{"formula": "Au6Ba2SiGe", "sg": "P4mm", "case": "at p = 6 GPa", "xc": "DFT (r2SCAN)", "ΔV/V [%]": -6.947}
{"formula": "Rh2SrBa3O9", "sg": "P-3m1", "case": "at p = 6 GPa", "xc": "DFT (r2SCAN)", "ΔV/V [%]": -5.665}
{"formula": "ZrCo2Sb2", "sg": "P-3m1", "case": "at 3 GPa", "xc": "DFT (r2SCAN)", "ΔV/V [%]": -2.256}
{"formula": "BSe", "sg": "R-3m", "case": "at 4 GPa", "xc": "HSE06+D3", "ΔV/V [%]": -9.515}
{"formula": "PbCdSeTe", "sg": "P4/nmm", "case": "at p = 4 GPa", "xc": "DFT (r2SCAN)", "ΔV/V [%]": -7.275}
{"formula": "Al3B5N8", "sg": "P-6m2", "case": "at p = 2 GPa", "xc": "r2SCAN+D3(BJ)", "ΔV/V [%]": -5.720}
{"formula": "Ba3SiS4O", "sg": "R3m", "case": "at p = 2 GPa", "xc": "hybrid DFT (HSE06)", "ΔV/V [%]": -4.442}
{"formula": "Ti2Nb3Ru5", "sg": "P4/mmm", "case": "at 5 GPa", "xc": "DFT (r2SCAN)", "ΔV/V [%]": -1.968}
{"formula": "NiMo4Ru", "sg": "P3m1", "case": "at p = 5 GPa", "xc": "DFT (r2SCAN)", "ΔV/V [%]": -1.846}
{"formula": "Pt5W", "sg": "P4/mmm", "case": "at p = 8 GPa", "xc": "DFT (r2SCAN)", "ΔV/V [%]": -2.664}
{"formula": "C26H16", "sg": "P-1", "case": "at p = 0.5 GPa", "xc": "r2SCAN+D3(BJ)", "remark": "doubtful: two programs disagree under rVV10", "ΔV/V [%]": -4.685}
{"formula": "Cu7S5SeTe", "sg": "R3m", "case": "at p = 9 GPa", "xc": "DFT (r2SCAN)", "ΔV/V [%]": -8.722}
{"formula": "CuPt-ordered InAs0.5Sb0.5", "case": "at p = 6 GPa", "xc": "DFT (r2SCAN)", "ΔV/V [%]": -9.272}
{"formula": "Ga2PtSrSi", "sg": "I4mm", "case": "at p = 2.5 GPa", "xc": "DFT (r2SCAN)", "ΔV/V [%]": -2.734}
{"formula": "titanium disulphide", "sg": "R-3m", "case": "at p = 1 GPa", "xc": "r2SCAN+D3(BJ)", "ΔV/V [%]": -2.833}
{"formula": "PtSSe", "sg": "P3m1", "case": "at p = 6 GPa", "xc": "r2SCAN+D3(BJ)", "ΔV/V [%]": -11.61}
{"formula": "Al4Co5Ta", "sg": "P4/mmm", "case": "at p = 3 GPa", "xc": "DFT (r2SCAN)", "ΔV/V [%]": -1.383}
{"formula": "IrCo8", "sg": "I4/mmm", "case": "at 8 GPa", "xc": "DFT (PBEsol)", "ΔV/V [%]": -2.919}
{"formula": "Ti5Co4Nb", "sg": "P4/mmm", "case": "at p = 9 GPa", "xc": "DFT (r2SCAN)", "ΔV/V [%]": -5.112}
{"formula": "Mo3Se4Te2", "sg": "P3m1", "case": "at p = 2 GPa", "xc": "HSE06+D3", "ΔV/V [%]": -4.737}
{"formula": "Zn2Cd3Se3Te2", "sg": "R3m", "case": "at p = 2 GPa", "xc": "DFT (r2SCAN)", "ΔV/V [%]": -2.805}
{"formula": "TiSnSe4", "sg": "P-42c", "case": "at p = 1.5 GPa", "xc": "DFT (r2SCAN)", "ΔV/V [%]": -6.521}
{"formula": "Ni12Pt3Fe", "sg": "P4/mmm", "case": "at p = 6 GPa", "xc": "DFT (r2SCAN)", "ΔV/V [%]": -2.499}
{"formula": "CuMnV10Si4", "sg": "I-42m", "case": "at p = 10 GPa", "xc": "DFT (r2SCAN)", "ΔV/V [%]": -4.288}
{"formula": "PtSnTiSe6", "sg": "P312", "case": "at p = 2 GPa", "xc": "r2SCAN+rVV10", "ΔV/V [%]": -5.825}
{"formula": "Sn4Pt3RhLa2", "sg": "P-4m2", "case": "at p = 4 GPa", "xc": "DFT (r2SCAN)", "ΔV/V [%]": -3.153}
{"formula": "CoMgK2H6", "sg": "P-3m1", "case": "at p = 5 GPa", "xc": "DFT (r2SCAN)", "ΔV/V [%]": -15.18}
{"formula": "Ag8Ta", "sg": "I4/mmm", "case": "at p = 4 GPa", "xc": "DFT (r2SCAN)", "ΔV/V [%]": -3.225}
{"formula": "Pt2Ru5Si2Ge2", "sg": "P3m1", "case": "at p = 5 GPa", "xc": "DFT (r2SCAN)", "ΔV/V [%]": -2.220}
{"formula": "K2MgCl2I2", "sg": "I4/mmm", "case": "at 1.5 GPa", "xc": "hybrid DFT (HSE06)", "ΔV/V [%]": -6.819}
{"formula": "Ga4NAs2P", "sg": "R3m", "case": "at p = 5 GPa", "xc": "DFT (r2SCAN)", "ΔV/V [%]": -4.985}
{"formula": "In2B3N5", "sg": "I-4m2", "case": "at p = 4 GPa", "xc": "DFT (r2SCAN)", "ΔV/V [%]": -1.559}